Calculated properties

r²SCAN gives CdGa2S4 (Fd-3m) (-2.4% uniaxial strain along [001]) a mass density of 4.475 g/cc, a mean nearest-neighbour distance of 2.447 angstrom, a minimum first-shell coordination distance d_min of S of 2.438 angstrom, a distance from S to its farthest first-shell neighbor of 2.498 angstrom and a mean lateral strain ε_lat of 1.078 %. In the lab, unstrained CdGa2S4 (defect chalcopyrite, I-4) shows a density of 4.03 g/cm³.

GGA-PBEsol predicts that rock-salt potassium iodide (-1% uniaxial strain along [110]) has a mass density of 3.205 g/cc, a mean nearest-neighbour distance of 3.501 angstrom, a minimum first-shell coordination distance d_min of K of 3.501 angstrom, a distance from K to its farthest first-shell neighbor of 3.509 angstrom and a mean lateral strain ε_lat of 0.344 %. Experimentally, unstrained KI (cubic, Fm-3m) has a density of 3.13 g/cm³ (specific gravity).

GGA-PBEsol gives trigonal RuZrTiN3 (P3m1) a mass density of 7.712 g/cc, a mean nearest-neighbour distance of 2.143 angstrom, a lattice parameter a of 3.183 angstrom, a c-axis lattice parameter of 6.926 angstrom and an average distance from the Ru site to its 6 nearest neighbors of 2.107 angstrom.

GGA-PBEsol gives rhombohedral CdCu4S5 (R3m) a mass density of 4.807 g/cc, a mean nearest-neighbour distance of 2.251 angstrom, a lattice parameter a of 3.685 angstrom, a c-axis lattice parameter of 46.43 angstrom and an average distance from the Cu site to its 4 nearest neighbors of 2.238 angstrom.

PBE+D3(BJ) predicts that trigonal ZrTi2SSe5 (P3m1) has a mass density of 5.326 g/cc, a mean nearest-neighbour distance of 2.561 angstrom, a lattice parameter a of 3.554 angstrom, a c-axis lattice parameter of 17.50 angstrom and an average distance from the Ti site to its 6 nearest neighbors of 2.556 angstrom.

rev-vdW-DF2 gives orthorhombic B2NSb (Imm2) a mass density of 4.405 g/cc, a mean nearest-neighbour distance of 1.637 angstrom, a lattice parameter a of 2.923 angstrom, a lattice parameter b of 7.094 angstrom, a c-axis lattice parameter of 5.723 angstrom and an average distance from the Sb site to its 3 nearest neighbors of 2.129 angstrom.

GGA-PBEsol predicts that orthorhombic MoWO5 (Amm2) has a mass density of 6.512 g/cc, a mean nearest-neighbour distance of 1.898 angstrom, a lattice parameter a of 3.784 angstrom, a lattice parameter b of 3.740 angstrom, a c-axis lattice parameter of 12.97 angstrom and an average distance from the Mo site to its 6 nearest neighbors of 1.967 angstrom.

GGA-PBEsol gives hexagonal KC8 (potassium graphite) (P6/mmm) a mass density of 2.009 g/cc, a mean nearest-neighbour distance of 1.604 angstrom, a lattice parameter a of 4.969 angstrom, a c-axis lattice parameter of 5.225 angstrom and an average distance from the K site to its 12 nearest neighbors of 2.981 angstrom.

GGA-PBE predicts that tetragonal ordered GeS0.2Te0.8 (I4/mmm) has a mass density of 5.795 g/cc, a mean nearest-neighbour distance of 2.848 angstrom, a lattice parameter a of 4.191 angstrom, a c-axis lattice parameter of 29.55 angstrom and an average distance from the Ge site to its 6 nearest neighbors of 2.964 angstrom.

GGA-PBE predicts that rhombohedral ordered NaCl0.5I0.5 (R-3m) has a mass density of 3.007 g/cc, a mean nearest-neighbour distance of 3.007 angstrom, a lattice parameter a of 4.329 angstrom, a c-axis lattice parameter of 21.27 angstrom and an average distance from the Na site to its 6 nearest neighbors of 3.069 angstrom.

GGA-PBEsol gives cubic In2O (indium(I) oxide) (Pn-3m) a mass density of 6.431 g/cc, a mean nearest-neighbour distance of 2.176 angstrom, a lattice parameter a of 5.024 angstrom and an average distance from the In site to its 2 nearest neighbors of 2.176 angstrom. Measurements on In2O (phase not stated) find a density of 6.99 g/cm³.

GGA-PBEsol gives orthorhombic FePb3S4 (Cmmm) a mass density of 7.391 g/cc, a mean nearest-neighbour distance of 2.695 angstrom, a lattice parameter a of 8.018 angstrom, a lattice parameter b of 11.27 angstrom, a c-axis lattice parameter of 4.007 angstrom and an average distance from the Fe site to its 6 nearest neighbors of 2.597 angstrom.

GGA-PBEsol gives rhombohedral ordered SnS0.6Te0.4 (R-3m) a mass density of 5.945 g/cc, a mean nearest-neighbour distance of 2.956 angstrom, a lattice parameter a of 4.221 angstrom, a c-axis lattice parameter of 51.32 angstrom and an average distance from the Sn site to its 6 nearest neighbors of 2.981 angstrom.

GGA-PBEsol predicts that hexagonal NbCrSi (P-62m) has a mass density of 7.006 g/cc, a mean nearest-neighbour distance of 2.458 angstrom, a lattice parameter a of 6.586 angstrom, a c-axis lattice parameter of 3.274 angstrom and an average distance from the Cr site to its 12 nearest neighbors of 2.703 angstrom. Measurements on it find a density of 6.6 g/cm³ (Fe2P type, direct density measurement) and a = 6.598, c = 3.359 Å (Fe2P type, X-ray diffraction).

GGA-PBEsol gives tetragonal Fe3Pt (P-4m2) a mass density of 12.57 g/cc, a mean nearest-neighbour distance of 2.533 angstrom, a lattice parameter a of 3.678 angstrom, a c-axis lattice parameter of 3.542 angstrom and an average distance from the Fe site to its 12 nearest neighbors of 2.569 angstrom.

GGA-PBEsol predicts that monoclinic B3Al5N8 (Pm) has a mass density of 3.341 g/cc, a mean nearest-neighbour distance of 1.688 angstrom, a lattice parameter a of 5.087 angstrom, a lattice parameter b of 2.907 angstrom, a c-axis lattice parameter of 9.392 angstrom and an interaxial angle β in the conventional cell of 90.20 deg.

GGA-PBE predicts that HfZr3C4 (P-43m) has a mass density of 6.357 g/cc, a mean nearest-neighbour distance of 2.193 angstrom, a lattice parameter a of 5.074 angstrom and an average distance from the Zr site to its 4 nearest neighbors of 2.200 angstrom.

GGA-PBE gives MoW (Cmmm) a mass density of 14.57 g/cc, a mean nearest-neighbour distance of 2.746 angstrom, a lattice parameter a of 3.167 angstrom, a lattice parameter b of 4.487 angstrom, a c-axis lattice parameter of 4.488 angstrom and an average distance from the Mo site to its 8 nearest neighbors of 2.746 angstrom.

GGA-PBEsol predicts that Ta5P6 (P63/mcm) has a mass density of 10.09 g/cc, a mean nearest-neighbour distance of 2.485 angstrom, a lattice parameter a of 5.976 angstrom, a c-axis lattice parameter of 11.61 angstrom and an average distance from the P site to its 5 nearest neighbors of 2.504 angstrom.

GGA-PBE predicts that LaAlO3 (P63/mmc) has a mass density of 5.131 g/cc, a mean nearest-neighbour distance of 1.983 angstrom, a lattice parameter a of 3.750 angstrom, a c-axis lattice parameter of 11.37 angstrom and a shortest Al–X distance (X any atom) of 1.779 angstrom. In experiments on LaAlO3 (perovskite, R-3c), the density is 6.532 g/cm³ (from unit-cell volume).

r²SCAN predicts that CoAl (Pnma) has a mass density of 5.995 g/cc, a mean nearest-neighbour distance of 2.453 angstrom, a lattice parameter a of 4.710 angstrom, a lattice parameter b of 4.082 angstrom, a c-axis lattice parameter of 4.951 angstrom and an average distance from the Al site to its 9 nearest neighbors of 2.538 angstrom. In the lab, Co0.4989Al0.4989 (alloy, B2, Pm-3m) shows a density of 6000 kg/m³, or 6 g/cm³ (polycrystal).

LDA predicts that rhombohedral MnHgSSe (R3m) (remark: not the ground state) has a mass density of 6.393 g/cc, a mean nearest-neighbour distance of 2.395 angstrom, a lattice parameter a of 4.079 angstrom, a c-axis lattice parameter of 19.82 angstrom and an average distance from the Mn site to its 4 nearest neighbors of 2.427 angstrom.

GGA-PBEsol gives cubic Ni (nickel) (Im-3m) a mass density of 9.329 g/cc, a mean nearest-neighbour distance of 2.385 angstrom, a lattice parameter a of 2.754 angstrom and a shortest Ni–X distance (X any atom) of 2.385 angstrom. In experiments on Ni (bcc, Im-3m), a = 2.82 Å (film, for GaAs(001), epitaxial on GaAs(001), grown at 170 K). In experiments on Ni (cubic, Fm-3m), the density is 8.9 g/cm³ (293 K).

GGA-PBEsol predicts that cubic LaGdB12 (Fm-3m) (-1% uniaxial strain along [110]) has a mass density of 5.112 g/cc, a mean nearest-neighbour distance of 1.829 angstrom, a minimum first-shell coordination distance d_min of B of 1.634 angstrom, a distance from B to its farthest first-shell neighbor of 1.747 angstrom and a mean lateral strain ε_lat of 0.296 %.